First-principles data

| Crystal | Theory | Remark | Result |
|---|---|---|---|
| isolated Co adatom on Co(0001) with 0.25 ML of Pt substituted into the surface layer | r²SCAN+rVV10 | not checked against measurements; the added element's arrangement is assumed | hopping diffusion barrier E_hop along the lowest-barrier direction 0.380 eV |
| isolated Al adatom on Al(111) with 0.25 ML of Pd substituted into the surface layer | r²SCAN+rVV10 | not checked against measurements; the added element's arrangement is assumed | hopping diffusion barrier E_hop along the lowest-barrier direction 0.531 eV |
| isolated Co adatom on a pseudomorphic Pd monolayer on Cu(100) | r²SCAN+rVV10 | not checked against measurements; a lower route may have been missed; the adatom is partly embedded, or the surface buckles under it; probably depends on the cell's size; the added element's arrangement is assumed | hopping diffusion barrier E_hop along the lowest-barrier direction 0.566 eV |
| adsorbed Ru monomer on a pseudomorphic Cu double layer on Mo(110) | r²SCAN+rVV10 | not checked against measurements; the search for paths was incomplete; a lower route may have been missed; the adatom is metastable, as it's lower once it enters or rearranges the surface; it may sink or react before it hops; the adatom is partly embedded, or the surface buckles under it; probably depends on the cell's size; functionals disagree on its spin; the added element's arrangement is assumed | hopping diffusion barrier E_hop along the lowest-barrier direction 0.405 eV |
| lone N ad-atom on Zr(0001) | r²SCAN+rVV10 | this method missed its lab check on barriers; the adatom is metastable, as it's lower once it enters or rearranges the surface; the slab's magnetism may be an artefact | hopping diffusion barrier E_hop along the lowest-barrier direction 0.889 eV |
| individual Co adatom on Ag(111) at +1.5% (tensile) in-plane biaxial strain | r²SCAN+rVV10 | not checked against measurements | hopping diffusion barrier E_hop along the lowest-barrier direction 0.055 eV |
| lone Pb ad-atom on Ir(111) | RPBE | the same calculation in r2SCAN+rVV10 missed its lab check on barriers | hopping diffusion barrier E_hop along the lowest-barrier direction 0.072 eV |
| a single Ge adatom on bare α-quartz SiO2(0001), closed by siloxane bridges | rev-vdW-DF2 | the same calculation in r2SCAN+rVV10 missed its lab check on barriers | hopping diffusion barrier E_hop along the lowest-barrier direction 0.153 eV; adatom migration barrier for hopping in the second most favorable direction 0.165 eV |
| lone Ru adatom on a single pseudomorphic Ru layer supported on Pt(111) | GGA-PBEsol | not checked against measurements; the added element's arrangement is assumed | hopping diffusion barrier E_hop along the lowest-barrier direction 0.640 eV |
| single In adatom on clean Si(100)-p(2×2) with buckled dimers | HSE06//r²SCAN+rVV10 | the same calculation in r2SCAN+rVV10 missed its lab check on barriers; may depend on the cell and k-mesh | hopping diffusion barrier E_hop along the lowest-barrier direction 0.308 eV; adatom migration barrier for hopping in the second most favorable direction 0.308 eV |
| a single Ti adatom on monolayer MoS2 under 3% of biaxial tension | r²SCAN+rVV10 | this method missed its lab check on barriers; may depend on the cell and k-mesh; functionals disagree on its spin | hopping diffusion barrier E_hop along the lowest-barrier direction 0.409 eV |
| single Cr adatom, θ-TaN(0001) with full NH coverage in place of the next N | r²SCAN+rVV10 | this method missed its lab check on barriers; the program warned about an electronic state; the slab's magnetism may be an artefact; an idealized termination | hopping diffusion barrier E_hop along the lowest-barrier direction 1.035 eV |
| a single Zr adatom on Pd(100) | GGA-PBEsol | the same calculation in r2SCAN+rVV10 missed its lab check on barriers | hopping diffusion barrier E_hop along the lowest-barrier direction 1.263 eV; E_a for exchange with a surface atom 0.591 eV |
| lone Au adatom on biaxially stretched graphene (3% tensile strain) | rev-vdW-DF2 | the same calculation in r2SCAN+rVV10 missed its lab check on barriers | hopping diffusion barrier E_hop along the lowest-barrier direction 0.039 eV |
| lone Pd ad-atom on Rh(111) | GGA-PBEsol | the same calculation in r2SCAN+rVV10 missed its lab check on barriers | hopping diffusion barrier E_hop along the lowest-barrier direction 0.131 eV |
| individual Ag adatom on W(110) at +1.5% (tensile) in-plane biaxial strain | RPBE | not checked against measurements | hopping diffusion barrier E_hop along the lowest-barrier direction 0.163 eV |
| a single Zn adatom on Ge(100)-(2×1), with one H on each dimer atom | HSE06//r²SCAN+rVV10 | the same calculation in r2SCAN+rVV10 missed its lab check on barriers | hopping diffusion barrier E_hop along the lowest-barrier direction 0.027 eV; adatom migration barrier for hopping in the second most favorable direction 0.053 eV |
| single Cr adatom on 4H-SiC(0001), with one H on each top Si atom | GGA-PBEsol | the same calculation in r2SCAN+rVV10 missed its lab check on barriers | hopping diffusion barrier E_hop along the lowest-barrier direction 0.112 eV |
| lone Hf ad-atom on Ta(100) | r²SCAN+rVV10 | this method missed its lab check on barriers | hopping diffusion barrier E_hop along the lowest-barrier direction 0.497 eV |
| a single Pt adatom on Os(0001) | r²SCAN+rVV10 | this method missed its lab check on barriers | hopping diffusion barrier E_hop along the lowest-barrier direction 0.376 eV |
| single O atom adsorbed on clean ZrN(100) | RPBE | the same calculation in r2SCAN+rVV10 missed its lab check on barriers; the program warned about an electronic state | hopping diffusion barrier E_hop along the lowest-barrier direction 0.455 eV |
| a single C adatom on bare NiSi(010), in the setting Pnma, whose b is the shortest axis | RPBE | the same calculation in r2SCAN+rVV10 missed its lab check on barriers; probably depends on the cell's size; the thin slab distorts; the surface is metastable, as it has a lower form | hopping diffusion barrier E_hop along the lowest-barrier direction 0.860 eV |
| Re on 1L 1T-SnS2 (one adsorbed atom) | r²SCAN+rVV10 | this method missed its lab check on barriers; a lower site may have been missed; the adatom is metastable, as it's lower once it enters or rearranges the surface; it may sink or react before it hops; may depend on the cell and k-mesh | hopping diffusion barrier E_hop along the lowest-barrier direction 2.324 eV |
| isolated Ga adatom on O-terminated TiN(111) (a full O monolayer in place of the next N layer) | r²SCAN+rVV10 | this method missed its lab check on barriers; an idealized termination | hopping diffusion barrier E_hop along the lowest-barrier direction 0.054 eV |
| isolated Rh atom on a single WS2 layer | r²SCAN+rVV10 | this method missed its lab check on barriers | hopping diffusion barrier E_hop along the lowest-barrier direction 0.769 eV |
| isolated Re atom on a single MoTe2 layer | r²SCAN+rVV10 | this method missed its lab check on barriers; the adatom is metastable, as it's lower once it enters or rearranges the surface; it may sink or react before it hops; assumes that the spin changes freely along the path | hopping diffusion barrier E_hop along the lowest-barrier direction 0.680 eV |
| a single W adatom on Ru(0001) with Au in a quarter of its top layer | RPBE | not checked against measurements; the added element's arrangement is assumed | hopping diffusion barrier E_hop along the lowest-barrier direction 2.029 eV; E_a for exchange with a surface atom 1.889 eV |
| a single Mo adatom on Au(111) under 1.5% of biaxial compression | RPBE | not checked against measurements; the adatom is metastable, as it's lower once it enters or rearranges the surface | hopping diffusion barrier E_hop along the lowest-barrier direction 0.038 eV |
| V/Fe(100) (single adatom) | r²SCAN+rVV10 | this method missed its lab check on barriers; functionals disagree on its spin | hopping diffusion barrier E_hop along the lowest-barrier direction 0.495 eV; E_a for exchange with a surface atom 0.964 eV |
| single Co atom adsorbed on clean NiAl(110) | RPBE | the same calculation in r2SCAN+rVV10 missed its lab check on barriers | hopping diffusion barrier E_hop along the lowest-barrier direction 0.435 eV |
| single W adatom on monolayer h-BN under 1.5% of biaxial tension | HSE06//r²SCAN+rVV10 | the same calculation in r2SCAN+rVV10 missed its lab check on barriers; functionals disagree on its spin | hopping diffusion barrier E_hop along the lowest-barrier direction 0.009 eV |
| Ni on 1L 1T-PtSe2 (one adsorbed atom) | rev-vdW-DF2 | the same calculation in r2SCAN+rVV10 missed its lab check on barriers | hopping diffusion barrier E_hop along the lowest-barrier direction 0.357 eV |